Simulation summary

## tetragonal RbKMnF$_{4}$ [I4mm]
r2SCAN+U results
electron density of states mass: 0.52 m_e
effective density of conduction states at 300 K: 9.5e+18 per cm³
distance to the next conduction band of its spin: 1.60 eV
hole mass: 39 m_e
hole density of states mass: 22 m_e
effective density of valence states at 300 K: 2.6e+21 per cm³

## triclinic Zn$_{3}$Fe$_{9}$(PO$_{4}$)$_{8}$ [P$\bar{1}$]
r2SCAN+U results
electron density of states mass: 0.52 m_e
effective density of conduction states at 300 K: 9.4e+18 per cm³
distance to the next conduction band of its spin: 0.10 eV
distance to the conduction bottom of the other spin: 0.02 eV
hole density of states mass: 25 m_e
effective density of valence states at 300 K: 3.2e+21 per cm³

## orthorhombic Rb$_{5}$PSe$_{4}$F$_{2}$ [Amm2]
r2SCAN+rVV10 results
electron density of states mass: 1.0 m_e
effective density of conduction states at 300 K: 2.6e+19 per cm³
distance to the next conduction band: 1.33 eV
hole mass: 4.8 m_e
hole density of states mass: 6.1 m_e
effective density of valence states at 300 K: 3.7e+20 per cm³

## monoclinic Cu$_{2}$ZnSiSeS$_{3}$ [Cm]
r²SCAN results
electron density of states mass: 0.22 m_e
effective density of conduction states at 300 K: 2.7e+18 per cm³
distance to the next conduction band: 0.63 eV
hole mass: 0.96 m_e
hole density of states mass: 1.6 m_e
effective density of valence states at 300 K: 4.9e+19 per cm³

## β-NaMnO$_{2}$
r2SCAN+U results
electron density of states mass: 3.4 m_e
effective density of conduction states at 300 K: 1.6e+20 per cm³
distance to the next conduction band of its spin: 0.11 eV
hole mass: 1.1 m_e
hole density of states mass: 3.4 m_e
effective density of valence states at 300 K: 1.6e+20 per cm³

## rhombohedral TlHoS$_{2}$ [R$\bar{3}$m]
r2SCAN+rVV10 results
electron density of states mass: 2.3 m_e
effective density of conduction states at 300 K: 8.6e+19 per cm³
distance to the next conduction band: 0.18 eV
hole mass: 0.36 m_e
hole density of states mass: 0.41 m_e
effective density of valence states at 300 K: 6.5e+18 per cm³

## C11H21AuCl4N2 [Cmc21]
r2SCAN+rVV10 results
electron density of states mass: 4.0 m_e
effective density of conduction states at 300 K: 2e+20 per cm³
distance to the next conduction band: 0.25 eV
hole mass: 2.1 m_e
hole density of states mass: 4.4 m_e
effective density of valence states at 300 K: 2.3e+20 per cm³

## monoclinic AgHgSe [C2/m]
r2SCAN+rVV10 results
electron density of states mass: 0.55 m_e
effective density of conduction states at 300 K: 1e+19 per cm³
distance to the next conduction band: 0.10 eV
hole mass: 0.52 m_e
hole density of states mass: 1.1 m_e
effective density of valence states at 300 K: 3e+19 per cm³

## stannite-type Cu$_{2}$MnGeSe$_{4}$
r²SCAN results
electron density of states mass: 0.15 m_e
effective density of conduction states at 300 K: 1.4e+18 per cm³
distance to the next conduction band of its spin: 1.04 eV
hole mass: 1.1 m_e
hole density of states mass: 2.3 m_e
effective density of valence states at 300 K: 8.5e+19 per cm³

## Ca2SnO4 [Imma]
r²SCAN results
electron density of states mass: 0.39 m_e
effective density of conduction states at 300 K: 6e+18 per cm³
distance to the next conduction band: 2.23 eV
hole mass: 1.8 m_e
hole density of states mass: 1.9 m_e
effective density of valence states at 300 K: 6.5e+19 per cm³

## orthorhombic PuO$_{2}$Cl$_{2}$ [Pnma]
r²SCAN results
electron density of states mass: 20 m_e
effective density of conduction states at 300 K: 2.2e+21 per cm³
distance to the next conduction band of its spin: 0.00 eV
distance to the conduction bottom of the other spin: 0.26 eV
hole mass: 5.0 m_e
hole density of states mass: 4.3 m_e

## cubic CoZr$_{6}$Cl$_{15}$ [Im$\bar{3}$m]
r²SCAN results
electron density of states mass: 3.6 m_e
effective density of conduction states at 300 K: 1.7e+20 per cm³
distance to the next conduction band: 0.00 eV
hole mass: 1.1 m_e
hole density of states mass: 2.3 m_e
effective density of valence states at 300 K: 8.8e+19 per cm³

## LaAgPF [P4/nmm]
r²SCAN results
electron density of states mass: 0.19 m_e
effective density of conduction states at 300 K: 2.1e+18 per cm³
distance to the next conduction band: 0.65 eV
hole mass: 0.36 m_e
hole density of states mass: 0.99 m_e
effective density of valence states at 300 K: 2.5e+19 per cm³

## orthorhombic CsCaGaS$_{3}$ [Cmcm]
r2SCAN+rVV10 results
electron density of states mass: 0.53 m_e
effective density of conduction states at 300 K: 9.7e+18 per cm³
distance to the next conduction band: 0.30 eV
hole mass: 1.3 m_e
hole density of states mass: 4.3 m_e
effective density of valence states at 300 K: 2.3e+20 per cm³

## Rb2Hg3Se4 [Ibam]
r2SCAN+rVV10 results
electron density of states mass: 0.22 m_e
effective density of conduction states at 300 K: 2.7e+18 per cm³
distance to the next conduction band: 0.75 eV
hole mass: 2.4 m_e
hole density of states mass: 5.8 m_e
effective density of valence states at 300 K: 3.5e+20 per cm³

## triclinic RbWF$_{6}$ [P$\bar{1}$]
r2SCAN+U results
electron density of states mass: 8.5 m_e
effective density of conduction states at 300 K: 6.2e+20 per cm³
distance to the next conduction band of its spin: 0.01 eV
distance to the conduction bottom of the other spin: 0.48 eV
hole mass: 23 m_e
hole density of states mass: 11 m_e

## trigonal MgPuBr$_{6}$ [P$\bar{3}$1m]
r2SCAN+rVV10 results
electron density of states mass: 16 m_e
effective density of conduction states at 300 K: 1.7e+21 per cm³
distance to the next conduction band of its spin: 0.32 eV
hole mass: 2.9 m_e
hole density of states mass: 6.3 m_e
effective density of valence states at 300 K: 4e+20 per cm³

## monoclinic YAuOSe [P2$_{1}$]
r²SCAN results
electron density of states mass: 2.6 m_e
effective density of conduction states at 300 K: 1.1e+20 per cm³
distance to the next conduction band: 0.00 eV
hole mass: 1.0 m_e
hole density of states mass: 2.0 m_e
effective density of valence states at 300 K: 7.2e+19 per cm³

## orthorhombic Sc$_{3}$AlSe$_{6}$ [Cmc2$_{1}$]
r²SCAN results
electron density of states mass: 1.9 m_e
effective density of conduction states at 300 K: 6.8e+19 per cm³
distance to the next conduction band: 0.00 eV
hole mass: 0.67 m_e
hole density of states mass: 1.1 m_e
effective density of valence states at 300 K: 3.1e+19 per cm³

## monoclinic Na$_{2}$ZnNiF$_{6}$ [P2$_{1}$/c]
r2SCAN+U results
electron density of states mass: 4.1 m_e
effective density of conduction states at 300 K: 2.1e+20 per cm³
distance to the next conduction band of its spin: 0.05 eV
hole mass: 1.7 m_e
hole density of states mass: 3.3 m_e
effective density of valence states at 300 K: 1.5e+20 per cm³

## orthorhombic AgScSnTe$_{3}$ [Cmcm]
r2SCAN+rVV10 results
electron density of states mass: 0.78 m_e
effective density of conduction states at 300 K: 1.7e+19 per cm³
distance to the next conduction band: 0.50 eV
hole mass: 0.41 m_e
hole density of states mass: 0.89 m_e
effective density of valence states at 300 K: 2.1e+19 per cm³

## ZnCr(BO3)2 [R-3]
r2SCAN+U results
electron density of states mass: 1.0 m_e
effective density of conduction states at 300 K: 2.7e+19 per cm³
distance to the next conduction band of its spin: 3.40 eV
distance to the conduction bottom of the other spin: 2.25 eV
hole mass: 3.4 m_e
hole density of states mass: 6.4 m_e

## rhombohedral Hf$_{2}$Ru$_{3}$Sb$_{2}$ [R3m]
r²SCAN results
electron density of states mass: 12 m_e
effective density of conduction states at 300 K: 1e+21 per cm³
distance to the next conduction band: 0.00 eV
hole mass: 0.39 m_e
hole density of states mass: 0.76 m_e
effective density of valence states at 300 K: 1.6e+19 per cm³

## monoclinic SrLaCuSbO$_{6}$ [Pc]
r²SCAN results
electron density of states mass: 17 m_e
effective density of conduction states at 300 K: 1.7e+21 per cm³
distance to the next conduction band of its spin: 0.00 eV
hole mass: 2.1 m_e
hole density of states mass: 2.1 m_e
effective density of valence states at 300 K: 7.8e+19 per cm³

## orthorhombic CsMgScS$_{3}$ [Cmcm]
r2SCAN+rVV10 results
electron density of states mass: 2.4 m_e
effective density of conduction states at 300 K: 9.6e+19 per cm³
distance to the next conduction band: 0.45 eV
hole mass: 1.8 m_e
hole density of states mass: 2.3 m_e
effective density of valence states at 300 K: 9e+19 per cm³

## cubic Sr$_{8}$ON$_{4}$ [F$\bar{4}$3m]
r2SCAN+rVV10 results
electron density of states mass: 2.1 m_e
effective density of conduction states at 300 K: 7.5e+19 per cm³
distance to the next conduction band: 0.49 eV
hole mass: 1.0 m_e
hole density of states mass: 3.1 m_e
effective density of valence states at 300 K: 1.4e+20 per cm³

## rhombohedral Ni$_{2}$InSbO$_{6}$ [R3]
r2SCAN+U results
electron density of states mass: 0.29 m_e
effective density of conduction states at 300 K: 4e+18 per cm³
distance to the next conduction band of its spin: 2.14 eV
distance to the conduction bottom of the other spin: 0.00 eV
hole mass: 7.8 m_e
hole density of states mass: 14 m_e

## monoclinic C$_{14}$H$_{16}$N$_{2}$O$_{2}$ [P2$_{1}$]
r2SCAN+rVV10 results
electron density of states mass: 8.2 m_e
effective density of conduction states at 300 K: 5.9e+20 per cm³
distance to the next conduction band: 0.00 eV
hole mass: 26 m_e
hole density of states mass: 13 m_e
effective density of valence states at 300 K: 1.1e+21 per cm³

## triclinic C$_{28}$H$_{30}$N$_{4}$O$_{14}$S$_{2}$ [P$\bar{1}$]
r2SCAN+rVV10 results
electron density of states mass: 11 m_e
effective density of conduction states at 300 K: 9.5e+20 per cm³
distance to the next conduction band: 0.01 eV
hole mass: 34 m_e
hole density of states mass: 10 m_e
effective density of valence states at 300 K: 8.1e+20 per cm³

## monoclinic TiP$_{2}$O$_{7}$ [P2$_{1}$/c]
r²SCAN results
electron density of states mass: 3.7 m_e
effective density of conduction states at 300 K: 1.8e+20 per cm³
distance to the next conduction band: 0.00 eV
hole mass: 12 m_e
hole density of states mass: 11 m_e
effective density of valence states at 300 K: 9.3e+20 per cm³

## monoclinic Co$_{5}$O$_{8}$ [C2]
r2SCAN+U results
electron density of states mass: 4.3 m_e
effective density of conduction states at 300 K: 2.2e+20 per cm³
distance to the next conduction band of its spin: 0.09 eV
hole mass: 6.1 m_e
hole density of states mass: 13 m_e
effective density of valence states at 300 K: 1.2e+21 per cm³

## Na4SeS [P4/mmm]
r²SCAN results
electron density of states mass: 0.29 m_e
effective density of conduction states at 300 K: 3.9e+18 per cm³
distance to the next conduction band: 1.13 eV
hole mass: 2.6 m_e
hole density of states mass: 11 m_e
effective density of valence states at 300 K: 8.6e+20 per cm³